DFT results

- TiN(111) with a complete O monolayer at the would-be N positions and 1/3 ML of H bound to O, N atom (in C6H16N, which has no bond to the surface; bonded to H and 3 C; donating an H bond to O) of reacted NEt3 (turned into C6H16N (with H from the slab, with no bond to the surface)), at a coverage of 1.08/nm²: r²SCAN ΔSCF on r²SCAN+rVV10 geometries (remark: its lab check passed, but had no case like this; an idealized termination; other products may be lower; the hole is probably overscreened in this small cell; a charge-transfer final state, so the main line may lie higher) N 1s BE (vs. EF, one-point calibration to experiment) 402.78 eV, binding energy offset of the nitrogen 1s photoemission peak from the substrate's own peak 5.56 eV, final-state term of ΔEB(N 1s) relative to the substrate peak 2.30 eV
- β-Si₃N₄(0001) with 6.0 × 10¹⁴ cm⁻² OH and 6.0 × 10¹⁴ cm⁻² NH, tetrakis(dimethylamido)molybdenum adsorbed, in-plane cell area 1.50 nm²: rev-vdW-DF2//r²SCAN+rVV10 (remark: not checked against measurements; the slab has a lower form) molecular adsorption energy (negative if bound) -0.80 eV
- gaseous SiMe2Cl, name: chlorodimethylsilicon: B2GP-PLYP-D3(BJ)//ωB97X-D3(BJ) (remark: not checked against measurements) ionisation energy (vertical) 7.83 eV, AIE 6.67 eV, vertical electron affinity 0.68 eV, anion vertical detachment energy 2.11 eV
- gaseous PO(OMe)2, name: dimethoxooxophosphorus: PBE0-D3(BJ)//ωB97X-D3(BJ) (remark: not checked against measurements) ionisation energy (vertical) 8.85 eV, AIE 7.41 eV, vertical electron affinity 1.04 eV, adiabatic electron affinity Eea 2.12 eV, anion vertical detachment energy 3.04 eV
- hydroxylated monoclinic HfO2(-111), with 2.3 terminal OH and 2.3 bridging OH per nm², C atom (bonded to 2 O and C) of intact adsorbed acetic acid, coverage 0.76 per nm²: PBEsol ΔSCF on r²SCAN+rVV10 geometries (remark: not checked against measurements; at best metastable, as a reacted form is lower; less sure, as electrons probably drifted into a level that the hole pulls down) ΔEB(C 1s) relative to C coordinated by 2 O and one C in AcOH gas -1.03 eV
- gas-phase reaction Ti(vinyl)Cl3 → TiHCl3 + C2H2: ωB97M-V (remark: not checked against measurements; the saddle lies below the separated products) enthalpy of activation at 298 K (one step) 175.1 kJ mol⁻¹, single-step barrier height in Gibbs free energy at 298 K and 1 bar 178 kJ mol⁻¹, single-step barrier height in Gibbs free energy at 500 K and 1 bar 179 kJ mol⁻¹, single-step barrier height in Gibbs free energy at 700 K and 1 bar 179 kJ mol⁻¹, entropy change from reactants to transition state at 298 K and 1 bar, one step -9 J/(mol K)
- amorphous form of InGaZnO₄, Ga atom (neighbours O at 1.82, 1.87 and 1.91 Å; H at 1.57 Å; nearest metal In at 2.91 Å; 1.57 Å from the defect) at interstitial H (charge -1; as H on metal; nearest metals Ga at 1.6 Å, In at 2.1 Å, In at 2.7 Å, Zn at 3.3 Å and In at 3.4 Å): r²SCAN ΔSCF (remark: not checked against measurements; a learned potential made the glass; usually not the lowest form at this charge; without the cell's charged background, about 0.2 eV higher per unit of positive charge) Ga 2p core-level binding energy shift relative to the Ga average in the defect-free film -0.35 eV
- Σ = 59 (553) symmetric tilt grain boundary about the [11̄0] axis in fcc Cu: PBEsol (remark: the same calculation in r2SCAN missed its lab check) GB energy 0.919 J/m²
- pair of neutral Be and As atoms in vacuum, positive sign corresponds to δ+ on As, lowest electronic state obtained: scalar-relativistic r²SCAN electric dipole moment μ(r = 0.35 Å) 3.88 D, electric dipole moment μ(r = 0.4 Å) 3.38 D, electric dipole moment μ(r = 0.45 Å) 2.02 D, electric dipole moment μ(r = 0.5 Å) 1.19 D, electric dipole moment μ(r = 0.6 Å) 0.85 D, electric dipole moment μ(r = 0.7 Å) 0.87 D
- Pca2₁ Hf₀.₅Zr₀.₅O₂ with 12.5% La on cation sites, compensated by vacancies on 3.12% of O sites, zero stress, single Hf₁₄Zr₁₄La₄O₆₂ SQS, single domain, axis 1 ∥ long axis, axis 3 ∥ P (fluorite reference): PBEsol (remark: not checked against measurements; functionals disagree widely) stress-form piezoelectric constant (e33) -0.59 C m⁻²
- gaseous SiCl3(NEtMe)⁻, doublet, anion of: trichloro(ethylmethylamino)silane: ωB97X-D3(BJ) shortest centre–ligand Si–Cl bond distance 2.125 angstrom, longest center-to-ligand Si–Cl distance 2.296 angstrom, d(Si–N) 1.736 angstrom, minimum Cl-Si-Cl angle 96 deg, maximum bond angle θ(Cl-Si-Cl) 156 deg, θ_min(Cl–Si–N) 97 deg
- cubic Y₂O₃ (space group Ia3̄), Si substitutional on Y, energetically preferred configuration in each charge state: HSE06 (remark: not checked against measurements) ΔE^f (q = -1, EF = Ev, hydrostatic, ΔV/V0 = -1.5%) -9 meV, ΔE^f (q = -1, EF = Ev, hydrostatic, ΔV/V0 = +1.5%) -1 meV, strain-induced change in formation energy of the defect in charge state -1 with the Fermi level at the valence band maximum, most favourable orientation, (001) biaxial strain of -2% -101 meV, strain-induced change in formation energy of the defect in charge state -1 with the Fermi level at the valence band maximum, most favourable orientation, (001) biaxial strain of +2% -110 meV, ΔE_form (-1% strain, uniaxial stress ∥ [110], q = -1, EF at VBM, most stable orientation) -93 meV, ΔE_form (+1% strain, uniaxial stress ∥ [110], q = -1, EF at VBM, most stable orientation) -80 meV